Crystal  System  Method  Remark  Result
a-In–Ga–Zn–O with cation ratio In:Ga:Zn = 2:1:3  In atom (bonded to 6 O; 3.44 Å from the defect) at interstitial H (charge -1; as a hydroxyl; nearest metals Zn at 2.4 Å, Zn at 2.6 Å, In at 2.7 Å, In at 2.7 Å and Zn at 2.8 Å)  LAK on r2SCAN geometries  such values missed their lab check, which had only other elements; a learned potential made the glass; it may ionize in a larger cell; metals trap two of the electrons, and in HSE06 such forms are almost never as stable as charge +1; includes a lasting rearrangement of the glass  ¹¹⁵In NMR quadrupolar coupling parameter C_Q 135 MHz
amorphous oxide of In and Ga in the atomic ratio 3:1  In atom (bonded to 6 O at 2.12 to 2.30 Å), sample 4, generated by quenching, no defect introduced  HSE06 on r2SCAN geometries  such values missed their lab check, which had only other elements; a learned potential made the glass  ¹¹⁵In NMR quadrupolar coupling parameter C_Q 164 MHz
amorphous InGaZnO4 (cooled at 3 K/ps)  In atom (with a share of the trapped electrons; neighbours O at 2.13, 2.15, 2.18 and 2.53 Å; nearest metal In at 2.82 Å; 3.31 Å from the defect) at interstitial H (charge -1; as a hydroxyl; nearest metals In at 2.3 Å, Ga at 2.5 Å, In at 2.5 Å, Ga at 2.8 Å and Zn at 3.0 Å)  DFT (r2SCAN)  such values missed their lab check, which had only other elements; a learned potential made the glass; metals trap two of the electrons, and in HSE06 such forms are almost never as stable as charge +1  ¹¹⁵In NMR quadrupolar coupling parameter C_Q 377 MHz; electric field gradient asymmetry parameter 0.38
a-In–Ga–Zn–O with cation ratio In:Ga:Zn = 3:1:2  In atom (bonded to 5 O; 3.92 Å from the defect) at an O vacancy (charge 0; the missing O was bonded to 3 In; nearest metals In at 1.8 Å, In at 1.8 Å, In at 2.1 Å, Ga at 3.6 Å and Zn at 3.7 Å)  DFT (r2SCAN)  such values missed their lab check, which had only other elements; a learned potential made the glass  ¹¹⁵In NMR quadrupolar coupling parameter C_Q 177 MHz; electric field gradient asymmetry parameter 0.11
amorphous In-Ga-Zn oxide (In:Ga:Zn = 1:2:1)  In atom (bonded to 5 O at 2.06 to 2.26 Å), defect-free, quenched sample 2  DFT (r2SCAN)  such values missed their lab check, which had only other elements; a learned potential made the glass  ¹¹⁵In NMR quadrupolar coupling parameter C_Q -218 MHz; electric field gradient asymmetry parameter 0.69
amorphous oxide of In and Ga in the atomic ratio 2:1  In atom (bonded to 6 O; 2.47 Å from the defect) at interstitial H (charge -1; as a hydroxyl; nearest metals In at 2.5 Å, Ga at 2.5 Å, In at 2.6 Å, In at 2.6 Å and In at 2.9 Å)  HSE06 on r2SCAN geometries  such values missed their lab check, which had only other elements; a learned potential made the glass; it may ionize in a larger cell; metals trap two of the electrons, and in HSE06 such forms are almost never as stable as charge +1; includes a lasting rearrangement of the glass  ¹¹⁵In NMR quadrupolar coupling parameter C_Q 256 MHz
a-In–Ga–Zn–O with cation ratio In:Ga:Zn = 10:1:1  In atom (bonded to 6 O at 2.08 to 2.34 Å), sample 3, generated by quenching, no defect introduced  LAK on r2SCAN geometries  such values missed their lab check, which had only other elements; a learned potential made the glass  ¹¹⁵In NMR quadrupolar coupling parameter C_Q 299 MHz
amorphous In-Ga-Zn oxide (In:Ga:Zn = 3:1:1)  In atom (bonded to 6 O at 2.08 to 2.32 Å), defect-free, quenched sample 4  HSE06 on r2SCAN geometries  such values missed their lab check, which had only other elements; a learned potential made the glass  ¹¹⁵In NMR quadrupolar coupling parameter C_Q 189 MHz
a-In–Ga–Zn–O with cation ratio In:Ga:Zn = 1:3:2  In atom (bonded to 6 O; 2.74 Å from the defect) at interstitial H (charge +1; as a hydroxyl; nearest metals Zn at 2.5 Å, In at 2.5 Å, Ga at 2.5 Å, Zn at 2.6 Å and In at 2.7 Å)  DFT (r2SCAN)  such values missed their lab check, which had only other elements; a learned potential made the glass  ¹¹⁵In NMR quadrupolar coupling parameter C_Q -199 MHz; electric field gradient asymmetry parameter 0.74
amorphous oxide of In and Zn in the atomic ratio 1:1  In atom (bonded to 6 O at 2.11 to 2.31 Å), sample 3, generated by quenching, no defect introduced  DFT (r2SCAN)  such values missed their lab check, which had only other elements; a learned potential made the glass; the sign means little, as η is near 1  ¹¹⁵In NMR quadrupolar coupling parameter C_Q 166 MHz; electric field gradient asymmetry parameter 0.92
a-In–Ga–Zn–O with cation ratio In:Ga:Zn = 3:2:1  In atom (bonded to 5 O at 2.04 to 2.23 Å), sample 2, generated by quenching, no defect introduced  HSE06 on r2SCAN geometries  such values missed their lab check, which had only other elements; a learned potential made the glass  ¹¹⁵In NMR quadrupolar coupling parameter C_Q -204 MHz
a-In–Ga–Zn–O with cation ratio In:Ga:Zn = 5:1:3  In atom (bonded to 5 O; 2.36 Å from the defect) at an O vacancy (charge +2; the missing O was bonded to 2 In and 2 Zn; nearest metals In at 2.4 Å, Zn at 2.5 Å, Zn at 2.5 Å, In at 2.7 Å and Zn at 3.0 Å)  LAK on r2SCAN geometries  such values missed their lab check, which had only other elements; a learned potential made the glass  ¹¹⁵In NMR quadrupolar coupling parameter C_Q 236 MHz
amorphous In-Ga-Zn oxide (In:Ga:Zn = 2:1:1)  In atom (bonded to 4 O; to 5 O without the defect; 3.45 Å from the defect) at an O vacancy holding two H (charge 0; as two H on metals; the missing O was bonded to 2 Ga and 1 Zn; nearest metals Ga at 1.9 Å, Zn at 1.9 Å, Ga at 2.2 Å, Ga at 2.8 Å and In at 3.6 Å)  HSE06 on r2SCAN geometries  such values missed their lab check, which had only other elements; a learned potential made the glass; includes a lasting rearrangement of the glass  ¹¹⁵In NMR quadrupolar coupling parameter C_Q -234 MHz
In$_2$O$_3$ in the amorphous phase  In atom (bonded to 6 O; 3.26 Å from the defect) at interstitial H (charge -1; as H on metal; nearest metals In at 1.9 Å, In at 2.0 Å, In at 2.8 Å, In at 2.8 Å and In at 3.3 Å)  DFT (r2SCAN)  such values missed their lab check, which had only other elements; a learned potential made the glass; usually not the lowest form at this charge  ¹¹⁵In NMR quadrupolar coupling parameter C_Q 146 MHz; electric field gradient asymmetry parameter 0.80
a-In–Ga–Zn–O with cation ratio In:Ga:Zn = 2:3:1  In atom (with a share of the trapped electrons; neighbours O at 2.08, 2.15 and 2.20 Å; nearest metal Ga at 2.75 Å; 1.77 Å from the defect) at an O vacancy (charge 0; the missing O was bonded to 1 In and 3 Ga; nearest metals In at 1.8 Å, Ga at 2.0 Å, Ga at 2.3 Å, Ga at 2.3 Å and Zn at 3.5 Å)  LAK on r2SCAN geometries  such values missed their lab check, which had only other elements; a learned potential made the glass  ¹¹⁵In NMR quadrupolar coupling parameter C_Q -298 MHz; electric field gradient asymmetry parameter 0.69
amorphous In-Zn oxide (In:Zn = 1:3)  In atom (bonded to 6 O; to 5 O without the defect; 2.48 Å from the defect) at interstitial H (charge +1; as a hydroxyl; nearest metals Zn at 2.3 Å, In at 2.5 Å, Zn at 2.7 Å, Zn at 2.7 Å and Zn at 2.8 Å)  DFT (r2SCAN)  such values missed their lab check, which had only other elements; a learned potential made the glass; includes a lasting rearrangement of the glass  ¹¹⁵In NMR quadrupolar coupling parameter C_Q -254 MHz; electric field gradient asymmetry parameter 0.58
a-In–Ga–Zn–O with cation ratio In:Ga:Zn = 2:2:1  In atom (bonded to 5 O at 2.04 to 2.19 Å), sample 6, generated by quenching, no defect introduced  r2SCAN with semicore states  such values missed their lab check, which had only other elements; a learned potential made the glass; the sign means little, as η is near 1  ¹¹⁵In NMR quadrupolar coupling parameter C_Q 240 MHz
amorphous In-Ga oxide (In:Ga = 1:1)  In atom (with a share of the trapped electrons; neighbours O at 2.14, 2.16, 2.30, 2.31 and 2.38 Å; nearest metal In at 3.02 Å; 3.11 Å from the defect) at interstitial H (charge -1; as a hydroxyl; nearest metals Ga at 2.4 Å, Ga at 2.4 Å, Ga at 2.6 Å, In at 2.9 Å and In at 3.1 Å)  DFT (r2SCAN)  such values missed their lab check, which had only other elements; a learned potential made the glass; it may ionize in a larger cell; metals trap two of the electrons, and in HSE06 such forms are almost never as stable as charge +1; includes a lasting rearrangement of the glass  ¹¹⁵In NMR quadrupolar coupling parameter C_Q -231 MHz; electric field gradient asymmetry parameter 0.55
amorphous In-Ga-Zn oxide (In:Ga:Zn = 5:1:6)  In atom (bonded to 6 O at 2.08 to 2.45 Å), defect-free, quenched sample 3  DFT (r2SCAN)  such values missed their lab check, which had only other elements; a learned potential made the glass  ¹¹⁵In NMR quadrupolar coupling parameter C_Q 229 MHz; electric field gradient asymmetry parameter 0.70
a-In–Ga–Zn–O with cation ratio In:Ga:Zn = 4:1:1  In atom (bonded to 6 O; 2.68 Å from the defect) at an O vacancy holding two H (charge +2; as one H on metal and a hydroxyl; the missing O was bonded to 4 In; nearest metals In at 2.1 Å, In at 2.2 Å, In at 2.3 Å, In at 2.7 Å and In at 3.6 Å)  HSE06 on r2SCAN geometries  such values missed their lab check, which had only other elements; a learned potential made the glass; includes a lasting rearrangement of the glass  ¹¹⁵In NMR quadrupolar coupling parameter C_Q -191 MHz